{"compound": "Pt13Ag3", "space_group": "P-6m2", "method": "DFT-r2SCAN", "magnetization M [Bohr magnetons per atom]": 0.00}
{"compound": "AlCo6Fe5", "space_group": "No. 139", "method": "DFT-r2SCAN", "mass per unit volume [g cm⁻³]": 8.01, "energy relative to competing phases [meV/atom]": -3, "atomization energy per atom [eV per atom]": 4.88, "D(E_F) [per eV per atom]": 0.19}
{"compound": "Pd5BaP3", "space_group": "No. 63", "method": "DFT-r2SCAN", "formation enthalpy [eV per atom]": -0.74}
{"compound": "calcite-type GaBO3", "method": "DFT-r2SCAN", "formation enthalpy [eV per atom]": -2.34}
{"compound": "Sn2BeMgP4", "space_group": "No. 82", "method": "DFT-HSE06", "min[E_CB2(k) − E_CB1(k)] for k near the CBM (HSE06, up to 5 eV) [eV]": 0.04}
{"compound": "SnMg2GeP4", "space_group": "No. 82", "method": "DFT-r2SCAN", "formation enthalpy [eV per atom]": -0.40}
{"compound": "Mo2HfO8", "space_group": "No. 12", "method": "DFT-HSE06", "calculated VBM–CBM gap [eV]": 4.42}
{"compound": "Tl2SiSe3", "space_group": "No. 2", "method": "perturbation theory (r²SCAN)", "electronic dielectric constant supplied to AMSET": 7.5}
{"compound": "L12 Pd3Y", "space_group": "No. 221", "system": "(111) slab", "method": "DFT-r2SCAN", "work function [eV]": 4.00}
{"compound": "ZnNi6Pr12", "space_group": "No. 204", "system": "(110) slab, spin-restricted", "method": "DFT-r2SCAN", "remark": "perhaps lowered by a distortion", "E_surf [J/m^2]": 0.91}
{"compound": "AlZn3Y4", "space_group": "No. 47", "method": "DFT-r2SCAN", "mean atomic volume [Å3/atom]": 22.9}
{"compound": "Cu3Mg2Y3", "space_group": "No. 193", "method": "DFT-r2SCAN", "K_0 [GPa]": 58}